DD-r²SCANH predicts that PbGaIO<sub>6</sub> [No. 149] ((0001) biaxial strain, ε<sub>∥</sub> = +1%, ε<sub>⊥</sub> = 0) has a calculated smallest direct gap of 4.358 eV.
HSE06 gives Cd6Be2Se5Te3 [P3m1] a calculated smallest direct gap of 0.943 eV and a directionally averaged hole effective mass (harmonic mean) of 0.331 m0.
HSE06 gives B<sub>2</sub>NAs [No. 31] a calculated smallest direct gap of 0.835 eV.
HSE12s gives HgNaSbSe<sub>4</sub> [No. 82] a calculated smallest direct gap of 2.202 eV, a shear modulus (VRH average) of 4.66 GPa, a modulus of elasticity (Hill average) of 12.70 GPa, a stiffness matrix element C11 of 21.57 GPa, a stiffness matrix element C12 of 10.21 GPa and a stiffness matrix element C13 of 13.71 GPa.
HISS+SOC predicts that HgPb<sub>2</sub>SSe<sub>2</sub> [No. 156] has a calculated smallest direct gap of 1.232 eV and a directionally averaged hole effective mass (harmonic mean) of 0.262 m0.
HSE06 predicts that KNO<sub>3</sub> [No. 59] has a calculated smallest direct gap of 5.372 eV.
r2SCAN predicts that ordered SrS<sub>0.5</sub>Se<sub>0.5</sub> [No. 166] has a calculated smallest direct gap of 3.229 eV.
TPSSh gives ordered AgBiS<sub>1.5</sub>Se<sub>0.5</sub> [No. 5] (with the lattice vectors of Ag<sub>2</sub>Tl<sub>2</sub>S<sub>3</sub>Se) a calculated smallest direct gap of 1.106 eV.
r²SCAN+D3(BJ) gives HfSSe [No. 156] ((0001) biaxial strain, ε<sub>∥</sub> = +2%, ε<sub>⊥</sub> = 0) a calculated smallest direct gap of 1.460 eV.
r2SCAN predicts that SnGeBi<sub>2</sub>S<sub>5</sub> [No. 160] (remark: doubtful: the gap is so narrow that the bands may be crossed or inverted) has a calculated smallest direct gap of 0.214 eV.
HISS+SOC predicts that RaCd2Sb2 [P-3m1] (at 2 GPa) has a calculated smallest direct gap of 0.636 eV.
HSE06 predicts that SnHfCd<sub>2</sub>O<sub>6</sub> [No. 146] (+3% (0001) biaxial strain) has a calculated smallest direct gap of 3.276 eV.
HSE06 predicts that PbCdC<sub>4</sub>N<sub>4</sub>S<sub>4</sub> [No. 5] has a calculated smallest direct gap of 3.991 eV.
PBEsol predicts that calcite-type ScBO<sub>3</sub> has a calculated smallest direct gap of 4.231 eV.
DD-RSH-CAM gives wurtzite AlP a calculated smallest direct gap of 3.252 eV. Experiment gives AlP (F-43m) a smallest direct gap of 3.6 eV (298 K).
HSE06 gives Sc<sub>2</sub>SSe<sub>2</sub> [No. 71] a calculated smallest direct gap of 1.915 eV.
HSE06 predicts that HfSi [No. 216] has a calculated smallest direct gap of 0.525 eV.
HSE06 gives Sr2PtH4 [I4/mmm] a calculated smallest direct gap of 1.877 eV.
HISS gives TiO<sub>2</sub>(B) (uniaxial [001] strain of +0.5%) a calculated smallest direct gap of 5.366 eV. Experiment gives unstrained TiO2 (anatase, I41/amd) a smallest direct gap of 3.5 eV.
HSE06 predicts that PtK<sub>2</sub>As<sub>2</sub> [No. 63] (with the lattice vectors of K<sub>2</sub>PtP<sub>2</sub>) has a calculated smallest direct gap of 1.092 eV.
LDA gives ordered PbS<sub>0.5</sub>Te<sub>0.5</sub> [No. 166] a calculated smallest direct gap of 0.499 eV.
r²SCANh gives H<sub>2</sub>Sb<sub>2</sub>ZrO<sub>6</sub> [No. 164] a calculated smallest direct gap of 4.712 eV.
optB86b-vdW gives ordered Al<sub>2</sub>Se<sub>1.5</sub>S<sub>1.5</sub> [No. 8] (+1% strain along [001], no Poisson relaxation) a calculated smallest direct gap of 1.691 eV.
TASK predicts that GeSn2S2Se4 [P3m1] has a calculated smallest direct gap of 1.086 eV.
r²SCAN0 gives NbK<sub>3</sub>O<sub>4</sub> [No. 44] (with the lattice vectors of Tl<sub>3</sub>NbO<sub>4</sub>) a calculated smallest direct gap of 5.319 eV.
HSE12 gives GeSiC [No. 44] (+3% strain along [100], no Poisson relaxation) (remark: doubtful) a calculated smallest direct gap of 0.688 eV.
GW (G₀W₀@HSE06) predicts that Zn<sub>2</sub>BeTe<sub>3</sub> [No. 156] (at 1 GPa) has a calculated smallest direct gap of 3.307 eV.
LDA predicts that BiAlMg<sub>2</sub>O<sub>6</sub> [No. 146] has a calculated smallest direct gap of 1.902 eV.
GW (G₀W₀@r²SCAN) gives ordered In<sub>0.25</sub>Al<sub>0.75</sub>P<sub>0.5</sub>Sb<sub>0.5</sub> [No. 8] (+2% (001) biaxial strain) a calculated smallest direct gap of 1.849 eV.
r2SCAN predicts that Ca<sub>2</sub>SrP<sub>2</sub> [No. 164] has a calculated smallest direct gap of 2.277 eV.
evGW0@PBEsol predicts that K2CuIrH6 [P-3m1] (+1% biaxial strain in the (0001) plane) has a calculated smallest direct gap of 3.736 eV.
LAK gives Ru<sub>2</sub>TiSi [No. 225] a calculated smallest direct gap of 0.834 eV.